DFT results

step in which adsorbed CH2C(O)O and adsorbed O react to give adsorbed CHC(O)O and adsorbed OH on Mo(321)
functional: r2SCAN+rVV10//rev-vdW-DF2
remark: not checked against measurements
reaction energy at infinite separation of the adsorbed species: 0.36 eV

step in which adsorbed CH2C(O)CHC(O)CHO and adsorbed O react to give adsorbed CH2C(O)CHC(O)CO and adsorbed OH on Cu(111)
functional: rev-vdW-DF2
remark: not checked against measurements
reaction energy at infinite separation of the adsorbed species: -0.05 eV

the reaction Ir(CH2CHCHCH2)(Cp)* + O* → Ir(cyclo[CCHCHCHCH])(CH2CHCHCH2)* + OH* on Ir(111)
functional: r2SCAN+rVV10//rev-vdW-DF2
remark: this method puts whole depositions too far uphill
reaction energy at infinite separation of the adsorbed species: -3.28 eV

amorphous Al2O3 with 7.2 OH per nm², reaction Zr(NMe2)4 → Zr(NMe2)3* + NMe2* (Zr(NMe2)4 = tetrakis(dimethylamido)zirconium), 1.11 nm² cell
functional: rev-vdW-DF2//r2SCAN+rVV10
remark: not checked against measurements; one patch of a glass that a learned potential made; other bonds change too; the slab has a lower form
reaction energy to the adsorbed products relative to the separated reactants (annealed surface): -1.12 eV

amorphous SiO2 surface with an OH density of 4.1 nm⁻², reaction O-H* + Ru(C6H6)(chd) → O-Ru(C6H6)(chd·H)* (Ru(C6H6)(chd) = (benzene)(1,3-cyclohexadiene)ruthenium) at a full inhibitor layer of bis(dimethylamino)dimethylsilane (bound by SiMe2(NMe2)2 + H* → SiC4H12N* + C2H7N; 2.1 per nm²), less one molecule per cell,, in-plane cell area 1.45 nm²
functional: HSE06-D3(BJ)//r2SCAN+rVV10
remark: not checked against measurements; one patch of a glass that a learned potential made; the reference layer relaxed to a lower form; the slab has a lower form
reaction energy with the products still adsorbed, referenced to the separated reactants: -0.27 eV

CH3O* → CH3* + O* on C49 TiSi2(021) (Si-terminated, a < c < b setting)
functional: rev-vdW-DF2
remark: not checked against measurements
reaction energy at infinite separation of the adsorbed species: -1.18 eV

reaction NH* → H* + N* on Al/Ni-terminated NiAl(110) precovered with 10.7 O per nm², slab cell with a surface area of 0.94 nm²
functional: RPBE//rev-vdW-DF2
remark: not checked against measurements; the surface itself rearranges; the layer rearranges into a higher form than its reference, and a lower one may exist
reaction energy at infinite separation of the adsorbed species: 0.20 eV

clean 2×1 Si(001) with all top-layer sites occupied by phosphorus, reaction 2 P (top layer) → P2(g) + a dimer vacancy (desorption of a group V dimer) at the two atoms of one dimer (bare P and bare P), in-plane supercell area 2.36 nm²
functional: r2SCAN+rVV10
remark: not checked against measurements; for the first to leave a perfect terrace
ΔE_rxn (separated products): 5.81 eV

bare Ru(0001) surface, reaction [C6H5N]H* + SiH(NMe2)3 → [C6H5N]SiH(NMe2)2* + HNMe2 (SiH(NMe2)3 = tris(dimethylamino)silane) at a full inhibitor layer of aniline (bound by aniline → C6H6N* + ½ H2; 1.9 per nm²), in-plane cell area 1.57 nm²
functional: rev-vdW-DF2//r2SCAN+rVV10
remark: not checked against measurements; other bonds change too
reaction energy with the products still adsorbed, referenced to the separated reactants: -1.89 eV
reaction energy including product desorption, relative to the separated reactants: -1.49 eV

monoclinic ZrO2(-111), hydroxylated (4.5 bridging OH per nm²), reaction O-H* + Hf(MeCp)2Me(OMe) → O-Hf(MeCp)2(OMe)* + CH4 (Hf(MeCp)2Me(OMe) = methoxo(methyl)bis(methylcyclopentadienyl)hafnium), in-plane cell area 1.33 nm²
functional: rev-vdW-DF2//r2SCAN+rVV10
remark: not checked against measurements; other bonds change too
reaction energy with the products still adsorbed, referenced to the separated reactants: -2.91 eV
reaction energy including product desorption, relative to the separated reactants: -2.75 eV
desorption energy of the gaseous by-product: 0.17 eV

*MoN(CO) → *MoN + *CO on β-Mo2N(001) (Mo/N-terminated)
functional: RPBE//rev-vdW-DF2
remark: this method puts whole depositions too far uphill
reaction energy at infinite separation of the adsorbed species: 0.30 eV

reaction TiCpNCl3* → TiCpNCl2* + Cl* on N/Ti-terminated TiN(100)
functional: RPBE//rev-vdW-DF2
remark: this method puts whole depositions too far uphill
reaction energy at infinite separation of the adsorbed species: -0.41 eV

CCHCC(ads) → CHC(ads) + C2(ads) on W(110)
functional: rev-vdW-DF2
remark: not checked against measurements
reaction energy at infinite separation of the adsorbed species: -1.31 eV

the reaction cyclo[C(CH)CHCHCHCH]* → cyclo[C(C)CHCHCHCH]* + H* on Rh(111)
functional: optB88-vdW//rev-vdW-DF2
remark: not checked against measurements
reaction energy at infinite separation of the adsorbed species: 0.06 eV

otherwise H-covered Si(001)-2×1, reaction Ga(C2H5)2* → GaH(C2H5)* + C2H4(g) (β-hydride elimination; the group's β H atom goes to the Ga atom that bore the alkyl) at the two atoms of one dimer (Si-Ga(C2H5)2 and Si-H), 2.36 nm² cell
functional: HSE06-D3(BJ)//r2SCAN+rVV10
remark: not checked against measurements
reaction energy to the separated products: 1.56 eV

hydroxylated m-HfO2(-111) (2.3 terminal OH nm⁻², 2.3 bridging OH nm⁻²), reaction OH* + MeSO3H → O3SMe* + H2O (surface group's replacement), in-plane supercell area 1.31 nm²
functional: HSE06-D3(BJ)//r2SCAN+rVV10
remark: not checked against measurements
E_rxn (separated products vs. separated reactants): -1.42 eV
reaction energy at the most stable site found, from separated reactants to separated products: -1.83 eV
ΔE_rxn from the separated reactants to the adsorbed products, prior to desorption: -2.65 eV
desorption energy of the gaseous product: 1.22 eV

H atom transfer from adsorbed CH3CH to the Si-terminated NiSi2(111) surface, leaving CH3C*
functional: rev-vdW-DF2
remark: not checked against measurements
reaction energy at infinite separation of the adsorbed species: 0.56 eV

hydrogen-terminated 4H-SiC (000-1) with bilayer-height steps, reaction H(g) + H* → H2(g) (abstraction by a radical) at a surface Si atom at a step's edge, in-plane supercell area 2.62 nm²
functional: ωB97M-V//r2SCAN+rVV10
remark: not checked against measurements
E_rxn (separated products vs. separated reactants): -0.54 eV

reaction CH2OH(a) → CHOH(a) + H(a) on PtSi(011), Si termination, b < a < c axis convention
functional: optB88-vdW//rev-vdW-DF2
remark: not checked against measurements
reaction energy at infinite separation of the adsorbed species: 0.40 eV

Al(CH2CHCH2)(CH3)* fragmentation step giving Al(CH3)* + CH2CHCH2* on an IrAl(110) slab with an Al/Ir mixed termination
functional: RPBE//rev-vdW-DF2
remark: this method puts whole depositions too far uphill
reaction energy at infinite separation of the adsorbed species: -0.64 eV

Al(CH3)I2* → AlI2* + CH3* on Al-terminated Al3Ti(110)
functional: rev-vdW-DF2
remark: this method puts whole depositions too far uphill
reaction energy at infinite separation of the adsorbed species: 0.23 eV

step in which adsorbed Al(CH3)2 and adsorbed CuI react to give adsorbed Al(CH3)2I and adsorbed Cu on Al-terminated θ-CuAl2(001)
functional: r2SCAN+rVV10//rev-vdW-DF2
remark: this method puts whole depositions too far uphill; the surface itself rearranges
reaction energy at infinite separation of the adsorbed species: -0.04 eV

dissociation of adsorbed AlCl2 into adsorbed AlCl and Cl on the Al/Rh-terminated RhAl(110) surface
functional: optB88-vdW//rev-vdW-DF2
remark: this method puts whole depositions too far uphill
reaction energy at infinite separation of the adsorbed species: -0.02 eV

reaction SiClI2(a) → SiClI(a) + I(a) on δ-Ni2Si(100), Ni termination, b < a < c axis convention
functional: rev-vdW-DF2
remark: not checked against measurements; a bond is so stretched that an adsorbate may be little more than its pieces; an adsorbate has partly split
reaction energy at infinite separation of the adsorbed species: -0.62 eV

surface reaction AlH2I* → AlH2* + I* on the Al-terminated γ-TiAl(110) surface
functional: RPBE//rev-vdW-DF2
remark: this method puts whole depositions too far uphill; a bond is so stretched that an adsorbate may be little more than its pieces
reaction energy at infinite separation of the adsorbed species: 0.31 eV

bond scission of adsorbed CH3CHOH that gives CH2CHOH* and H* on cobalt (0001)
functional: RPBE//rev-vdW-DF2
remark: not checked against measurements
reaction energy at infinite separation of the adsorbed species: -0.13 eV

clean bixbyite Y2O3(111), ligand transfer O* + SOCl2 → O-SOCl* + Cl*, which hands Cl to a top Y atom (originally bonded to 5 O), 1.94 nm² slab cell
functional: ωB97M-V//r2SCAN+rVV10
remark: not checked against measurements; the ligand ends on another atom
energy of reaction at the most stable site found, referenced to the separated reactants: -4.32 eV

Al(C5H5)(N(CH3)2)2* decomposition to Al(N(CH3)2)2* and C5H5* on the Al/Sc-terminated Al3Sc(111) slab
functional: r2SCAN+rVV10//rev-vdW-DF2
remark: this method puts whole depositions too far uphill
reaction energy at infinite separation of the adsorbed species: -0.86 eV